- In3GaAsSb3 (Pm): hybrid DFT (HSE06) theoretical band gap 0.0 eV